When the 4H polytype of SiC containing 10^18.95 Al dopant atoms/cm³ after growth at 1900 °C with anion share 1 is calculated with HSE06 defect energies in mass action, the log10 of the holes per cm³ is 17.78, the log10 of the compensating charge per cm³ is 14.16 and the supersaturation is -0.798 eV.